With r2SCAN with a full core hole, we obtain for an O atom (of a hydroxyl; neighbours In at 2.21 Å (which has 5 O), In at 2.26 Å (6 O), In at 2.37 Å (6 O); H at 0.966 Å; 0.97 Å from the defect) at interstitial H (charge +1; as a hydroxyl; nearest metals Ga at 2.7 Å, In at 2.8 Å, In at 2.8 Å, In at 2.8 Å and Zn at 2.9 Å) in amorphous In-Ga-Zn oxide (In:Ga:Zn = 3:1:2) (1 eV broadening, energy scale calibrated to ZnO's measured peak) (remark: such values missed their lab check; a learned potential made the glass; includes a lasting rearrangement of the glass) an E_onset (O K-edge, σ = 0.25 Mb) of 533.15 eV, a center of mass of the O K-edge XAS spectrum between 528 and 548 eV of 539.20 eV, a 1st peak energy in O K-XANES (of 4 peaks) of 534.8 eV, an E_peak (O K-edge XAS, 2nd of 4 peaks) of 540.9 eV, a hν at O K-edge XAS peak 3 of 4 of 543.9 eV and an O K-edge XAS peak position (4th of 4 peaks) of 545.9 eV.